Computed values

rev-vdW-DF2 gives Zr$_{7}$NbC$_{4}$ [R3m, #160] (remark: doubtful: it includes the strain energy of another functional's geometry) an E$_{form}$ of -0.69 eV per atom.